First-principles data

With BEEF-vdW on rev-vdW-DF2 geometries, we obtain for an ordered monolayer of the phosphonic acid C11H25O4P (R-PO(OH)2 → RPO3H* + ½ H2, R = 11-hydroxyundecyl) on bare Ni(111) (3.21 molecules per nm², 1 per cell) (remark: not checked against measurements; uncertain by about 0.2 μB) a change in the ferromagnetic slab's spin magnetic moment on monolayer formation of 0.2 μB per molecule.